Simulation summary

With DFT (PBEsol), we obtain for Sc3NbN4 in Pm-3m (on the lattice of HfSc3N4) a density of states within about 0.2 eV of the Fermi energy of 0.211 states/eV per atom.

With PBE+D3(BJ), we obtain for AlIn3N2As2 in Pm (-2.25% uniaxial strain along [100], other dimensions held) a density of states within about 0.2 eV of the Fermi energy of 0.127 states/eV per atom, a strain energy of 2.772 meV atom⁻¹ and an axial stress under uniaxial loading (tensile positive) of -2.128 GPa.

With DFT (PBEsol), we obtain for SbAlNP in R3m (on the lattice of GaAlNP) a density of states within about 0.2 eV of the Fermi energy of 0.397 states/eV per atom and a mean Fermi velocity ⟨vF⟩ of 5.245 10⁵ m/s.

Calculations on Li6CS in P-6m2 (+3% biaxial strain in the (0001) plane) with DFT (r2SCAN) yield a density of states within about 0.2 eV of the Fermi energy of 0.079 states/eV per atom.

Calculations on Sr2In2GaPb in P3m1 with DFT (r2SCAN) yield a density of states within about 0.2 eV of the Fermi energy of 0.488 states/eV per atom.

With revPBE, we obtain for Ni2Au2CdGe in P-6m2 (on the lattice of Ni2Cu2CdGe) a density of states within about 0.2 eV of the Fermi energy of 0.494 states/eV per atom.

With DFT (PBE), we obtain for B2 TiRu in Pm-3m (at 7.5 GPa) a density of states within about 0.2 eV of the Fermi energy of 0.256 states/eV per atom and a mean Fermi velocity ⟨vF⟩ of 7.533 10⁵ m/s.

Calculations on Co2NiSi6 in P-3m1 (-1.2% biaxial strain in the (0001) plane) with DFT (PBEsol) yield a density of states within about 0.2 eV of the Fermi energy of 0.236 states/eV per atom and a mean biaxial stress (tension positive) of -4.348 GPa.

Calculations on simple cubic antimony with DFT (r2SCAN) (remark: doubtful) yield a density of states within about 0.2 eV of the Fermi energy of 0.460 states/eV per atom.

With DFT (PBE), we obtain for BiSbS3 in Immm a density of states within about 0.2 eV of the Fermi energy of 0.280 states/eV per atom.

Calculations on tulameenite (FePt2Cu) with WC (remark: not the ground state) yield a density of states within about 0.2 eV of the Fermi energy of 0.746 states/eV per atom, a mean Fermi velocity ⟨vF⟩ of 3.744 10⁵ m/s, a spin polarisation of the electronic states near the Fermi level of -58.65 % and a maximum atom-resolved spin moment of 3.151 Bohr magnetons.

Calculations on Ti2PbC in P63/mmc with DFT (PBEsol) yield a density of states within about 0.2 eV of the Fermi energy of 0.521 states/eV per atom.